First-principles data

formula & symmetry & system & method & remark & result \\
\hline
hydroxylated (101) face of α-cristobalite SiO$_{2}$ with 4.9 OH nm⁻² present as single silanols & - & band of the bend of OH bonded to Si (the highest in wavenumber of 3 such; one mode per cell) at the reacting site before the step Hf-O-H* + HfCl4 → Hf-O-HfCl3* + HCl (earlier: HfCl4 binds at O-H and loses Cl as HCl, then H2O replaces the grafted group's Cl with OH, releasing HCl (three times)), 1.6 nm² cell & DFT (PBEsol) & not checked against measurements & out-of-plane IR intensity per cell 27 km/mol \\
unsupported (011) nanosheet comprising 8 cationic layers of m-HfO$_{2}$ (P21/c) & - & with 3 H2O taken up on each face per 37 Å² cell & r2SCAN+rVV10 & not checked against measurements & cation-plane spacing d(1–2), numbered from the outermost plane, mean of top and bottom 1.590 Å; cation-plane spacing d(2–3), numbered from the outermost plane, mean of top and bottom 2.108 Å; cation-plane spacing d(3–4), numbered from the outermost plane, mean of top and bottom 1.564 Å; cation-plane spacing d(4–5), numbered from the outermost plane, mean of top and bottom 2.126 Å \\
NH$_{2}$ overlayer on the Al-terminated (110) face of γ-TiAl & - & 1.37 nm² cell & r2SCAN+rVV10//rev-vdW-DF2 & not checked against measurements; the surface itself rearranges; at best metastable in rev-vdW-DF2; the slab's lower magnetic state isn't used & adlayer formation energy per adsorbate at 13.1/nm², with gaseous NH$_{3}$ and H$_{2}$ as reference states -0.59 eV; adlayer formation energy per adsorbate at 16.1/nm², with gaseous NH$_{3}$ and H$_{2}$ as reference states -0.39 eV \\
beta-Si$_{3}$N$_{4}$ & - & phosphorus substituting for nitrogen, 6h N site, neutral, P relaxed off the site, averaged over directions & PBEsol (partly with r2SCAN force constants) + T-matrix and Boltzmann transport & the same calculation in r2SCAN missed its lab check; may not be converged in the phonon mesh; this method makes the pure crystal's conductivity far too high; a defect's relative effect may be much too large & defect concentration for a 10% reduction in lattice thermal conductivity at 300 K 7.4e+18 cm^-3; defect concentration for a 50% reduction in lattice thermal conductivity at 300 K 1.1e+20 cm^-3 \\
hexagonal ReB2 & P63/mmc & r2SCAN structure & HSE06 + Boltzmann transport with a constant mean free path & not checked against measurements & three-axis average of the transverse orbital MR at a field-mean free path product of 100 T nm 0.14 %; three-axis average of the transverse orbital MR at a field-mean free path product of 1000 T nm 6.2 %; relative resistivity change from orbital motion in a longitudinal magnetic field, averaged over three axes at Bℓ = 100 T nm 0.058 %; relative resistivity change from orbital motion in a longitudinal magnetic field, averaged over three axes at Bℓ = 1000 T nm 3.4 % \\
elementary reaction Ta(NH$_{2}$)Br$_{3}$* + H* → Ta(NH$_{2}$)Br$_{2}$* + HBr* on ε-TaN(10-11) with N termination & - & - & r2SCAN+rVV10//rev-vdW-DF2 & this method puts whole depositions too far uphill & reaction energy with each species adsorbed separately 2.24 eV \\
Si0.5Ge0.5(100)-(2×1), with one H on each dimer atom & - & etch step (*Ge)(*GeH)(*Si)SiH + H2O(g) → (*Ge)(*GeH)SiH(OH) + *SiH (H2O breaking the Si-Si back bond), at the Si that starts bonded to H at 1.49, Si at 2.36, Ge at 2.40 and Ge at 2.45 Å, whose 2.36 Å bond breaks, 1.22 nm² cell & HSE06-D3(BJ)//r2SCAN+rVV10 & its k-points omit Γ, so the gap may be too wide; one random arrangement of the alloy & calculated electronic gap of the starting thin slab model, counting surface states 2.07 eV; pre-reaction highest occupied energy level of the slab with respect to vacuum -5.27 eV; LUMO level of the slab before the etch step (E$_{vac}$ = 0) -3.20 eV; calculated thin-slab band gap including surface states at the transition state 1.93 eV; calculated bandgap of the thin slab with surface states in the adsorbed-product configuration 2.16 eV \\
the reaction CH3CH* + O* → CH3C* + OH* on Ni(111) & - & - & RPBE//rev-vdW-DF2 & - & activation barrier from reactants adsorbed at infinite separation 1.11 eV \\